Simulation summary

Q: What does ωB97M-V/SMD//B3LYP-D4 give for the Sc-O bond-breaking reaction in wet etching of Sc silicate by aqueous H₃PO₄ (cluster model Sc(OH)₂(H₂O)-OSi(OH)₃) (with 3 extra explicit water molecules and 1 M etchant, route where the new group first attaches to the metal) (remark: this method missed its lab check; includes the metal's uptake of water; the metal may hold too few waters; forms with a further bridge, which can be much lower, were left out)?
A: The electronic energy of the product complex relative to the isolated reactants is -176.9 kJ mol⁻¹.

Task: estimate the ωB97M-V/SMD//B3LYP-D4 result for Si-Si scission by OH⁻(aq) (Si model cluster: Si(SiH₃)₂(OH)-SiH₃) (no additional explicit waters, 1 M etchant, associative pathway) (remark: this method missed its lab check; with so few waters the separated reactants lie too high, so the etchant seems too reactive).
Answer: electronic energy of the product complex relative to the isolated reactants -156.8 kJ mol⁻¹

Task: estimate the ωB97M-V/SMD//B3LYP-D4 result for aqueous-phase scission of the tin–oxygen bond in Sn(OH)₃-OSn(OH)₃ (a molecular model for SnO₂) by the OH⁻ ion (4 more waters included explicitly, 1 mol dm⁻³ etchant, proceeds by hydrolysis) (remark: this method missed its lab check; includes the metal's uptake of water; the metal may hold too few waters; forms with a further bridge, which can be much lower, were left out).
Answer: electronic energy of the product complex relative to the isolated reactants -216.6 kJ mol⁻¹

Task: estimate the ωB97M-V/SMD//B3LYP-D4 result for the cleavage of the Hf–O bond by H₃PO₄ in water for the Hf(OH)₂F-OHf(OH)₃ cluster model of HfO₂ (with 3 extra explicit water molecules and 1 M etchant, route where the new group first attaches to the metal) (remark: this method missed its lab check; includes the metal's uptake of water; the metal may hold too few waters; forms with a further bridge, which can be much lower, were left out).
Answer: electronic energy of the product complex relative to the isolated reactants -207.8 kJ mol⁻¹

Task: estimate the ωB97M-V/SMD//B3LYP-D4 result for Ge–O bond cleavage in Ge(OH)₃-OSiH₃ (a cluster model of SiGe oxide) by aqueous OH⁻ (4 extra explicit H2O, [etchant] = 1 M, associative pathway) (remark: this method missed its lab check).
Answer: electronic energy of the product complex relative to the isolated reactants -92.6 kJ mol⁻¹

Task: estimate the ωB97M-V/SMD//B3LYP-D4 result for the scission of the Si-N bond of SiF₃-NHSiF₃ (a Si3N4 model cluster) by OH⁻ in aqueous solution (3 extra explicit H2O, [etchant] = 1 M, associative pathway) (remark: this method missed its lab check).
Answer: electronic energy of the product complex relative to the isolated reactants -196.0 kJ mol⁻¹

Q: What does ωB97M-V/SMD//B3LYP-D4 give for the aqueous reaction in which F⁻ breaks the Ge-Ge bond of the Ge model cluster Ge(GeH₃)(OH)₂-GeH₃ (6 extra explicit H2O, [etchant] = 1 M, associative pathway) (remark: this method missed its lab check)?
A: The electronic energy of the product complex relative to the isolated reactants is -19.8 kJ mol⁻¹.

Q: What does ωB97M-V/SMD//B3LYP-D4 give for acidic B–O hydrolysis by H₃O⁺(aq) in borosilicate glass modeled as the B(OH)₂–OSi(OH)₃ cluster (4 extra explicit H2O, [etchant] = 1 M, associative pathway) (remark: this method missed its lab check; probably too high, as the hydronium must stay beside the bond)?
A: The electronic energy of the product complex relative to the isolated reactants is -42.4 kJ mol⁻¹.

Task: estimate the ωB97M-V/SMD//B3LYP-D4 result for Si–O bond cleavage by aqueous H₂PO₄⁻ in the low-k organosilicate cluster model Si(CH₃)₂(OH)-OSi(OH)₃ (3 extra explicit H2O, [etchant] = 1 M, associative pathway) (remark: this method missed its lab check).
Answer: electronic energy of the product complex relative to the isolated reactants -67.6 kJ mol⁻¹

Task: estimate the ωB97M-V/SMD//B3LYP-D4 result for the aqueous oxidation of the Si-Si bond of SiH2(NH2)-SiH3 (a cluster model of silicon-rich nitride) by HO2⁻ (explicit solvation by 3 extra waters, 1 molar etchant, oxidation in more than one elementary step) (remark: this method missed its lab check).
Answer: electronic energy of the product complex relative to the isolated reactants -593.1 kJ mol⁻¹